Relaxed structures from a DFT study of these cases:
- a Ga dangling bond (backed by three N) with added Cl near the interface of SiO2 on the polar faces of Al0.25Ga0.75N
- a Ga dangling bond (backed by three N) near the interface of SiO2 on the polar faces of Al0.25Ga0.75N

They can include metastable forms and reference structures, such as a clean host or a free molecule. Learned potentials proposed many of the starting structures, and made any amorphous part.

A periodic cell (Al20ClGa59H5N75O73Si33, charge -1, net moment 1 μB), relaxed in HSE06:
266
Lattice="11.4786 0 0 -0.4415 11.4701 0 0.8757 -0.6175 24.9292" pbc="T T T"
N 2.268 8.835 0.427
N 8.461 7.179 0.484
N 4.584 11.051 0.572
N 9.362 4.154 0.664
N 6.206 4.887 0.725
N 3.262 5.711 0.692
N 0.125 6.44 0.678
N 5.393 7.921 0.667
N 0.995 3.387 0.826
N 10.717 9.555 0.821
N 7.74 10.31 0.825
N 1.837 0.405 0.851
N 10.331 1.134 0.914
N 7.181 1.898 0.851
N 4.092 2.69 0.939
Ga 7.99 5.403 1.238
Ga 1.885 7.023 1.242
Ga 10.258 7.705 1.217
Ga 4.059 9.287 1.199
Ga 6.752 0.078 1.334
Ga 3.703 0.841 1.294
Ga 11.115 4.692 1.316
Ga 7.179 8.504 1.297
Al 1.012 10.056 1.262
Al 0.552 1.65 1.441
Ga 8.966 2.39 1.387
Ga 2.747 3.969 1.404
Al 4.982 6.164 1.358
Al 9.446 10.849 1.408
Ga 5.867 3.165 1.486
N 7.981 5.439 3.219
N 1.926 7 3.222
N 10.225 7.708 3.186
N 7.107 8.474 3.235
N 4.061 9.215 3.189
N 1.053 9.971 3.171
N 6.721 0.082 3.275
N 3.678 0.848 3.259
N 0.579 1.639 3.297
N 8.918 2.4 3.322
N 2.759 3.991 3.33
N 11.12 4.681 3.256
N 4.959 6.207 3.253
N 9.392 10.786 3.277
N 5.857 3.2 3.391
Ga 0.118 6.47 3.848
Al 5.371 7.975 3.849
Al 2.337 8.746 3.85
Ga 10.729 9.491 3.83
Ga 1.902 0.319 3.85
Ga 10.271 1.119 3.892
Ga 4.069 2.649 3.931
Ga 0.987 3.433 3.925
Ga 9.34 4.202 3.901
Al 6.265 4.966 3.912
Al 3.215 5.736 3.888
Ga 8.461 7.21 3.87
Ga 7.604 10.266 3.886
Ga 4.52 11.01 3.895
Ga 7.153 1.867 3.95
N 1.877 0.324 5.785
N 10.252 1.107 5.816
N 0.947 3.437 5.848
N 9.379 4.204 5.839
N 6.257 4.958 5.803
N 3.178 5.736 5.781
N 0.13 6.435 5.812
N 8.458 7.227 5.814
N 5.353 8.007 5.754
N 2.349 8.721 5.76
N 10.705 9.495 5.77
N 7.551 10.295 5.832
N 4.531 10.995 5.846
N 7.123 1.83 5.877
N 4.049 2.641 5.86
Ga 0.552 1.612 6.426
Ga 8.914 2.387 6.426
Al 11.124 4.676 6.422
Al 1.879 6.967 6.385
Ga 10.24 7.718 6.414
Al 4.08 9.241 6.428
Ga 0.999 10.006 6.402
Ga 9.357 10.777 6.392
Al 6.692 0.075 6.456
Ga 3.637 0.832 6.46
Ga 5.822 3.171 6.492
Ga 2.73 3.95 6.469
Ga 8.011 5.446 6.494
Ga 4.939 6.23 6.505
Ga 7.111 8.492 6.465
N 6.675 0.092 8.336
N 8.903 2.376 8.336
N 11.114 4.637 8.296
N 1.879 6.943 8.265
N 4.112 9.212 8.325
N 0.986 10.047 8.347
N 9.341 10.768 8.315
N 3.591 0.871 8.393
N 0.569 1.566 8.351
N 5.784 3.205 8.44
N 2.756 3.914 8.406
N 7.956 5.42 8.444
N 10.204 7.726 8.355
N 7.073 8.457 8.423
N 4.975 6.224 8.492
Ga 10.236 1.093 8.924
Ga 0.096 6.431 8.867
Ga 2.321 8.726 8.902
Ga 10.67 9.525 8.94
Al 1.868 0.335 8.967
Ga 7.136 1.883 9
Al 4.038 2.637 8.999
Ga 0.975 3.366 9.004
Ga 9.345 4.148 8.992
Ga 7.564 10.274 8.961
Ga 4.47 11.03 9.03
Al 6.237 4.932 9.135
Ga 3.176 5.697 9.1
Ga 8.437 7.207 9.059
Al 5.356 7.99 9.123
N 1.793 0.297 10.839
N 10.212 1.102 10.825
N 4.015 2.657 10.837
N 11.585 6.432 10.765
N 2.297 8.701 10.819
N 7.199 1.885 10.928
N 0.932 3.279 10.941
N 9.356 4.085 10.905
N 10.638 9.53 10.923
N 7.591 10.279 10.87
N 8.485 7.204 11.039
N 4.45 10.991 10.97
N 6.251 4.929 11.088
N 3.084 5.761 11.091
N 5.322 8.039 11.081
Ga 0.984 9.985 11.35
Al 1.735 7.026 11.445
Ga 10.302 7.697 11.428
Ga 6.667 0.103 11.496
Al 0.485 1.499 11.47
Al 8.946 2.342 11.521
Ga 11.136 4.628 11.459
Ga 9.316 10.831 11.464
Ga 5.767 3.064 11.57
Ga 7.155 8.535 11.649
Al 3.933 9.288 11.647
Ga 3.591 0.893 11.705
Ga 2.693 3.852 11.671
Ga 8.091 5.365 11.682
Ga 4.901 6.22 11.803
O 11.689 0.962 13.099
O 5.412 2.218 13.157
O 9.291 2.157 13.216
H 2.677 3.78 13.202
O 11.323 5.155 13.18
Cl 0.471 8.088 13.22
O 3.166 9.296 13.233
O 6.889 -0.162 13.253
O 8.669 5.267 13.4
O 7.612 8.897 13.395
O 5.006 6.216 13.642
O 9.076 11.063 13.644
Si 10.297 1.104 13.892
Si 7.521 10.39 13.982
Si 10.075 5.23 14.179
Si 5.412 2.39 14.74
Si 3.245 9.235 14.85
O 6.484 3.593 15.005
Si 4.341 6.332 15.102
O 10.125 6.571 15.139
O 3.894 2.702 15.228
O 10.279 4.025 15.233
O 3.151 5.219 15.242
O 4.389 10.302 15.16
O 3.615 7.749 15.294
O 10.695 1.478 15.418
O 7.042 10.476 15.53
O 5.915 1.152 15.651
O 1.293 3.225 15.658
Si 2.826 3.746 15.826
O 1.922 9.549 15.781
Si 5.561 11.045 15.942
Si 11.203 2.941 15.963
O 7.948 5.536 16.094
Si 7.312 4.037 16.296
O 5.355 6.297 16.402
Si 9.096 6.678 16.366
O 8.738 8.264 16.594
O 10.974 9.706 16.714
O 8.36 2.927 16.822
Si 1.05 9.426 17.142
O 3.089 3.84 17.403
Si 9.539 9.409 17.428
O 6.238 4.14 17.513
O 5.255 10.695 17.482
O 10.844 3.009 17.557
Si 5.813 5.665 17.834
O 9.686 6.241 17.814
O 8.635 10.727 17.753
O 1.14 7.986 17.942
Si 9.32 2.929 18.133
O 1.548 10.573 18.203
O 7.123 6.265 18.637
Si 3.249 4.653 18.762
O 4.541 5.637 18.818
O 9.96 8.91 18.916
Si 5.566 -0.363 19.023
O 9.151 1.58 18.986
O 1.963 5.608 18.965
Si 8.658 5.777 18.982
Si 8.612 0.07 19.102
O 8.871 4.169 19.093
O 4.602 0.939 19.169
Si 1.506 7.121 19.283
O 7.05 0.099 19.423
Si 1.796 -0.337 19.718
O 3.46 3.471 19.829
O 4.608 9.787 19.843
O 2.173 1.221 19.909
O 2.742 7.885 19.987
Si 3.648 1.895 20.08
Si 10.094 9.838 20.239
O 11.315 10.877 20.167
O 11.75 6.901 20.34
O 9.102 6.482 20.358
O 8.801 10.774 20.386
Si 3.388 9.169 20.72
O 2.274 10.337 20.779
Si 10.361 7.137 21.125
O 10.242 8.728 21.382
O 4.331 1.923 21.538
O 5.765 -0.243 22.109
O 3.668 8.702 22.261
Si 5.226 1.168 22.617
O 10.196 6.486 22.641
O 6.163 8.63 23.149
O 5.346 4.204 23.204
O 1.577 7.302 23.212
O 11.479 4.248 23.277
O 2.745 4.709 23.317
O 6.417 1.945 23.394
O 10.17 1.916 23.363
O 8.766 4.107 23.355
O 7.412 6.262 23.379
O 1.519 0.873 23.489
O 4.678 6.611 23.519
O 8.736 8.335 23.528
Si 2.693 8.387 23.536
Ga 5.993 10.361 23.528
O 8.175 -0.564 23.565
O 10.307 10.357 23.634
O 4.097 0.65 23.739
Ga 7.005 3.725 23.714
Ga 1.175 5.567 23.657
Si 8.967 6.756 23.673
O 1.974 9.86 23.654
Si 10.187 3.459 23.778
Si 4.193 5.08 23.822
Si 6.15 7.228 23.821
Ga 11.252 0.599 23.868
Si 2.684 -0.062 24.025
Si 8.835 9.855 23.99
H 1.896 2.748 24.732
H 11.54 9.035 24.732
H 8.012 1.252 24.758
H 5.07 2.114 24.858
